grain boundary diffusion of B in bcc Mo along the Σ5(210)[001] symmetric tilt boundary by r2SCAN (remark: this method missed its lab check; may depend on the cell's width) -> energy of the B interstitial relative to the lowest-energy B configuration there 0.03 eV
the reaction SiH3N(CH3)2* → N(CH3)2* + SiH3* on Co/Si-terminated CoSi(100) precovered with 3.2 Me-amd per nm², 1.56 nm² cell, Me-amd: N,N'-dimethylacetamidinate by optB88-vdW//rev-vdW-DF2 (remark: the same calculation in rev-vdW-DF2 missed its lab check on clean surfaces' barriers; it may split as it lands; the layer has a lower arrangement that the search missed; only an estimate, as no saddle converged) -> Ea from the adsorbed reactant 1.81 eV